DFT results

Y3GaC (Pm-3m), r2SCAN structure; PBEsol + Boltzmann transport with a constant relaxation time (remark: the same calculation in r2SCAN missed its lab check on Hall coefficients for a constant mean free path; its Fermi surface is small, so slight doping could change this greatly); ordinary RH at 295 K (low-field limit, negative if electron-like) -316 ×10⁻¹⁰ m³/C
stack of Si3N4 on the polar faces of Al0.25Ga0.75N, interface 1, the metal face, (0001), of Al0.25Ga0.75N against Si3N4; DFT-r2SCAN (remark: one small model of the interface; the same calculation in HSE06 missed its lab check); valence band edge of Al0.25Ga0.75N relative to that of amorphous Si3N4 -0.79 eV; conduction band offset (CBO) of amorphous Si3N4 relative to Al0.25Ga0.75N, positive if the amorphous Si3N4 CBM is higher 1.44 eV
α-Al2O3, hydrogen interstitial neighboring a native oxygen interstitial (H_i–O_i), charge 0, spin 1/2, about C1 symmetry, nucleus: Al with 6 O at 1.84 to 2.06 Å, 1.89 Å from the atom with the most spin; DD-PBE0 on HSE06 geometries (remark: this charge is never the stable one; the sign means little, as η is near 1); quadrupole coupling constant CQ(²⁷Al) -5.41 MHz
molybdenite (MoS2) (P63/mmc, No. 194), sulfur-site oxygen neighboring sulfur-site phosphorus (O_S–P_S), 2H polytype, at the measured lattice, charge -1, atom: O with 3 Mo at 2.06 Å, part of the defect; r2SCAN ΔSCF (remark: such values missed their lab check); O 1s XPS chemical shift vs. O on the S site (q = 0) -0.48 eV; initial-state contribution to the O 1s core-level shift relative to substitutional O on the S site in charge state 0 -0.48 eV; final-state screening term in ΔEB(O 1s) relative to O_S(q = 0) 0.00 eV
pristine p(2×2)-reconstructed Si(100) with buckled dimers, surface Si atom (bonded to 3 Si, and to O of the adsorbate; 0.3 Å below the adsorbate-free surface's top heavy atom) beside intact adsorbed AlMe2(OiPr), surface concentration Γ = 0.85 nm⁻²; r2SCAN+rVV10 (remark: at best metastable, as a reacted form is lower); min. Si-Si bond distance 2.37 Å; Si-Si bond length (max) 2.41 Å; Si–O bond length to the adsorbate 1.75 Å
charge-compensated Sr-doped tetragonal ZrO2 (P42/nmc) with Sr on 6.25% of cation sites and vacancies on 3.12% of O sites, in-plane lattice fixed to the polar phase's (111) plane at +2% biaxial strain, most stable orientation of this phase, one Zr30Sr2O62 special quasirandom structure; DFT (LDA) (remark: not checked against measurements); shortest cell edge in the pseudocubic setting 5.083 Å; intermediate pseudo-cubic cell parameter 5.117 Å; longest pseudocubic lattice parameter 5.174 Å
amorphous InGaZnO4 (cooled at 270 K/ps), Zn atom (bonded to 3 O; to 4 O without the defect; 1.87 Å from the defect) at an O vacancy (charge 0; the missing O was bonded to 1 Ga and 2 Zn; nearest metals Ga at 1.5 Å, Zn at 1.7 Å, Zn at 1.9 Å, Ga at 2.7 Å and Ga at 2.7 Å); LAK on r2SCAN geometries (remark: such values missed their lab check; a learned potential made the glass; includes a lasting rearrangement of the glass); QCC C_Q for Zn-67 27.9 MHz
low-cristobalite SiO2(101) carrying 4.9 single silanol (≡Si–OH) sites per nm², etch step (*O)2SiF2 + PF3(g) → (*O)SiF3 + *OPF2 (PF3 breaking the Si-O back bond; once the site has reacted with 1 HF), periodic slab with a lateral area of 1.63 nm²; HSE06-D3(BJ)//r2SCAN+rVV10 (remark: not checked against measurements); adsorption energy E_ads before reaction (negative = exothermic) -0.30 eV; product energy relative to the separated reactants 0.43 eV; reaction energy at the most favourable site found (product relative to separated reactants) 0.15 eV
clean Ru(0001), reaction C5H14NSi* + H2O → SiMe3(NMe2) + OH* at a full inhibitor layer of (dimethylamino)trimethylsilane (bound by SiMe3(NMe2) → SiC5H14N* + ½ H2; 1.9 per nm²), surface cell area 1.57 nm², p = 10 Pa; transition-state theory on rev-vdW-DF2//r2SCAN+rVV10 (remark: r2SCAN+rVV10 missed its lab check on layers' densities and losses); Arrhenius activation energy at 250 °C, relative to the adsorbed state 0.82 eV; log10 k_fwd (k_fwd in s⁻¹, adsorbed reactant) at 250 °C 5.3; lg(k_rev/s⁻¹), T = 250 °C 5.6; Ea for desorption of the gaseous product (Arrhenius, 250 °C) 0.82 eV; log10 of the rate coefficient for desorption of the gaseous product in s⁻¹ at 250 °C 10.9; log10 of the reaction probability per surface collision at 250 °C -7.8
polar orthorhombic Pca2₁ HfO2 with Y on an Hf site paired with a vacant O site at the 180° domain wall on (100), with the tetragonal pattern reversed and the polar layers in register, charge +1, defect at (0, 0, 0) and (0.25, -0.25, 0.25) of the non-polar parent's cell, 3-fold O site, one defect per 51 Å² of wall; LDA on r2SCAN+rVV10 geometries (remark: not checked against measurements; the defect changes its form as the wall passes; uncorrected for its images' field, which can attract the wall); magnitude of the defect energy difference between the two domains 0.015 eV
Al3Ta (I4/mmm), (110) surface, outer planes as cut: Al2/AlTa/Al2/AlTa at depths of 0.0/1.4/2.7/4.1 Å, axes: 3.8 × 3.8 × 8.6 Å; r2SCAN+rVV10//rev-vdW-DF2 (remark: not checked against measurements); work function Φ 3.97 eV [lab value: Al3Ta (phase not stated): work function = 3 eV (1500 K, approximate)]
an isolated pair of neutral Te and Hg atoms, lowest electronic state found, relative to the separate atoms; scalar-relativistic r2SCAN (remark: not checked against measurements); E_int at R = 1.5 Å 39.20 eV; E_int at R = 1.6 Å 25.32 eV; E_int at R = 1.8 Å 10.13 eV; E_int at R = 2 Å 3.555 eV; E_int at R = 2.2 Å 0.872 eV; E_int at R = 2.4 Å -0.032 eV
amorphous phase of In-Ga-Zn-O with 2:1:1 cation stoichiometry, O atom (neighbours Ga at 1.94 Å (which has 4 O), Zn at 2.06 Å (5 O), In at 2.07 Å (6 O), In at 2.23 Å (5 O)), undefected host, quenched structure no. 4, broadening width 1 eV, energies corrected to reproduce the experimental peak in ZnO; LAK with a full core hole on r2SCAN geometries (remark: not checked against measurements; a learned potential made the glass); σ_peak (O K-edge absorption, 1st of 3 peaks) 0.76 Mb; X-ray absorption cross-section σ at the 2nd of 3 O K-edge peaks 0.78 Mb; O K-edge XANES peak cross-section (peak 3 of 3) 0.88 Mb
gas-phase dissociative ionization e⁻ + ZrCl4(py) → ZrCl4⁺ + pyridine + 2 e⁻, py: pyridine; r2SCAN-D4//ωB97X-D3(BJ) (remark: not checked against measurements); thermochemical threshold Eth(0 K) 12.01 eV
amorphous In2O3, O atom (bonded to 4 In at 2.08 to 2.26 Å), defect-free, quenched sample 3; HSE06 on r2SCAN geometries (remark: such values missed their lab check; a learned potential made the glass); oxygen-17 quadrupolar coupling C_Q 1.76 MHz
bare W(110), reaction OctSH → C8H17S* + H* (OctSH = 1-octanethiol), 1.48 nm² cell; optB88-vdW//r2SCAN+rVV10 (remark: not checked against measurements); reaction energy from the separated reactants to the adsorbed products, with the surface annealed -3.76 eV
electron-impact ion-pair formation from gas-phase NiCl2(OH2) giving NiCl(OH2)⁺ and Cl⁻; CCSD(T)//ωB97X-D3(BJ) (remark: not checked against measurements); thermochemical threshold Eth(0 K) 7.90 eV
charge-compensated Sr-doped tetragonal HfO2 (P42/nmc) with Sr on 3.12% of cation sites and vacancies on 1.56% of O sites, in-plane lattice fixed to the polar phase's (001) plane at -2% biaxial strain, most stable orientation of this phase, one Hf31SrO63 special quasirandom structure; DFT-PBEsol (remark: not checked against measurements; the tetragonal cell is distorted, and is tetragonal only on average); one third of the trace of the optical dielectric tensor 5.10
non-crystalline In-Zn oxide of metal composition In:Zn = 1:5, Zn atom (bonded to 3 O; to 4 O without the defect; 2.76 Å from the defect) at an O vacancy holding one H (charge -1; as H on metal; the missing O was bonded to 4 Zn; nearest metals Zn at 1.8 Å, Zn at 1.9 Å, Zn at 2.2 Å, Zn at 2.8 Å and Zn at 3.4 Å); HSE06 on r2SCAN geometries (remark: such values missed their lab check; a learned potential made the glass; it may ionize in a larger cell; metals trap two of the electrons, and in HSE06 such forms are almost never as stable as charge +1); QCC C_Q for Zn-67 50.4 MHz
substrate-free TiO2 film (tetragonal rutile, P42/mnm) with (110) orientation and 4 layers of cations, 2×1 cell, with 2 × (O replaced by 2 F) on each face per 38 Å² cell; r2SCAN+rVV10 (remark: not checked against measurements; the k-mesh can miss a band edge); χ (bulk CBM, two-surface average) 6.64 eV
CH3OH* → CH3* + OH* over Ni-terminated δ-Ni2Si (100) (b < a < c); rev-vdW-DF2 (remark: this method missed its lab check); transition-state energy relative to the adsorbed reactant 1.36 eV; transition-state energy referenced to the vapor-phase reactant 0.52 eV
gaseous WBr6, name: tungsten hexabromide; ωB97X-D3(BJ); Hirshfeld charge of the tungsten atom 0.45 e; charge on each bromine atom by Hirshfeld partitioning -0.07 e
VAl3 (I4/mmm), cleavage on the (001) plane, D022 structure, cut between atomic planes 2.06 Å apart, with Al outermost on one side and V and Al on the other; DFT-r2SCAN (remark: not checked against measurements; r2SCAN probably overstates the clean faces' magnetism); Griffith work of fracture after relaxation in a 1×1 in-plane cell (both fracture surfaces together) 4.33 J/m²; unrelaxed cleavage energy (total for both faces) 4.40 J/m²; σ_max of the rigid traction–separation curve 28.6 GPa; separation δ at maximum traction 0.64 Å; unrelaxed work of separation per bond broken 0.48 eV
non-crystalline In-Ga oxide of metal composition In:Ga = 1:1, Ga atom (bonded to 4 O at 1.85 to 1.88 Å), quenched sample no. 3, free of defects; HSE06 on r2SCAN geometries (remark: such values missed their lab check; a learned potential made the glass); C_Q (e²qQ/h) of ⁷¹Ga 11.6 MHz
MoCl5 adsorbed on TiN(111), with a full layer of O in the places of the next N, and H on one O in three, coverage 1.08 per nm², intact; r2SCAN+rVV10 in VASP (remark: not checked against measurements; an idealized termination; a bond of the surface opens); E_slab+ads − E_slab − E_ads,free -2.32 eV
rutile TiO2/SiO2 (001) superlattice, sublayers of 2 and 1 cation planes, respectively, stress-free P21/c structure; DFT-PBEsol (remark: not checked against measurements); wavenumber of the lowest-lying optic mode at the Brillouin-zone centre (36-atom cell, no LO–TO splitting) 59 cm⁻¹; highest zone-centre optical phonon frequency in the 36-atom cell without LO-TO splitting 829 cm⁻¹
MoO2Cl2* dissociation to MoO2Cl* + Cl* on O/Mo(321) with 10.8 O atoms/nm², simulation cell of 1.11 nm² in the surface plane; r2SCAN+rVV10//rev-vdW-DF2 (remark: the same calculation in rev-vdW-DF2 missed its lab check on clean surfaces' barriers; the layer rearranges into a higher form than its reference, and a lower one may exist; further bonds break past the saddle); transition-state energy referenced to the vapor-phase reactant -2.88 eV
MoN (Pnma, No. 62), ruthenium diffusion via vacancies, replacing molybdenum, paired with a molybdenum vacancy, with b < c < a; DFT-r2SCAN (remark: not checked against measurements; the perfect host can distort, which makes this less sure); binding energy of the solute–vacancy pair (positive values mean binding) 0.22 eV
the gas-phase oxidative addition NbCp(CO)3 + NH3 → NbH(NH2)Cp(CO)3; PBE0-D3(BJ)//ωB97X-D3(BJ) (remark: the same calculation in ωB97M-V missed its lab check on activation energies); activation enthalpy at 298 K relative to the separated reactants on the singlet surface 24.9 kJ mol⁻¹
gas-phase dissociation TiCpCl3⁺ → TiCl3 + Cp⁺; ωB97M-V//ωB97X-D3(BJ) (remark: not checked against measurements); energy change on dissociation at 0 K 1.94 eV
a-SiOₓ, x = 1.5, with a single Zn interstitial, q = 0, ensemble mean over amorphous models, lowest-energy site in each; HSE06 on r2SCAN geometries (remark: not checked against measurements; the glass is a bond-switching model); solution energy relative to an isolated Zn atom 0.14 eV
Gd-Nb co-doped m-ZrO2 (P21/c), 12.5 cat% Gd and 12.5 cat% Nb, stress-free, Zr24Gd4Nb4O64 SQS supercell, one configuration; DFT-HSE06 (remark: not checked against measurements; 4f levels left out); theoretical band gap (counting any defect levels) 4.52 eV